## 1T''-VTe₂, under biaxial strain of +2% in the (010) plane
r2SCAN+D3(BJ) results
longest distance from V to its first shell of neighbours: 2.819 Å
strain normal to the (010) plane: -0.875 %

## V₅B₆ (Cmmm, #65), under biaxial strain of -1.2% in the (001) plane
r²SCAN results
longest distance from V to its first shell of neighbours: 2.348 Å
strain normal to the (001) plane: 0.665 %

## VFeRhPt (Pmmm, #47)
GGA-PBEsol results
remark: doubtful
longest distance from V to its first shell of neighbours: 2.669 Å